At the PBEsol+D3(BJ) level, a neutral Br-on-Ge antisite in Cs2GeBr6 (space group Fm-3m) (36-atom cell, from the pure elements) (remark: doubtful: it includes the strain energy of another functional's geometry) shows an energy of formation of 3.34 eV.

According to r2SCAN meta-GGA, Vac(Au)⁰ in Y2Ir3AuSi4 (space group C222) (40-atom cell, from the pure elements) has an energy of formation of 0.62 eV.

At the optPBE-vdW level, C(i)⁰ in Ba8SrPt4 (space group P-1) (26-atom cell, from the pure elements) (remark: doubtful: it includes the strain energy of another functional's geometry) shows an energy of formation of 1.74 eV.

At the vdW-DF3-opt1 level, Vac(W)⁰ (site 3 of 3) in Ta5NbW3Ru3 (space group Pm) (24-atom cell, from the pure elements) (remark: doubtful: it includes the strain energy of another functional's geometry) shows an energy of formation of 2.62 eV.

According to HSE06 hybrid DFT, a neutral Ir vacancy (next to 6 La and 3 Sb) in LaIrSb (space group P31m) (27-atom cell, from the pure elements) (remark: doubtful: it includes the strain energy of another functional's geometry) has an energy of formation of 0.52 eV.

According to r²SCAN+rVV10, a neutral H interstitial in Ga4Al4P7As (space group P1) (32-atom cell, from the pure elements) (remark: doubtful: it includes the strain energy of another functional's geometry) has an energy of formation of 1.98 eV.

At the DFT-LDA level, a neutral S vacancy (site 1 of 2) in TiMo3S2Te6 (space group P3m1) (36-atom cell, from the pure elements) (remark: doubtful: it includes the strain energy of another functional's geometry) shows an energy of formation of 2.99 eV.

At the r²SCAN+rVV10 level, Vac(O)⁰ (site 3 of 4) in ZnTiNb2O8 (space group P2) (24-atom cell, from the pure elements) shows an energy of formation of 5.99 eV.

According to DFT (PBEsol), H(i)⁰ in BaCu2P2 (space group P4/nmm) (30-atom cell, from the pure elements) has an energy of formation of 0.16 eV.

According to r²SCAN+D3(BJ), Hf(Pd)⁰ in ScHfIrPd (space group F-43m) (32-atom cell, from the pure elements) has an energy of formation of 2.83 eV.

At the PET-MAD-S 1.6 (machine-learned potential) level, a neutral H interstitial in ZrAl3 (space group C2/m) (32-atom cell, Al-rich) shows an energy of formation of 0.29 eV.

At the r2SCAN meta-GGA level, Vac(Ge)⁰ (site 1 of 5) in SnGe9 (space group I-4m2) (30-atom cell, Ge-rich) shows an energy of formation of 2.90 eV.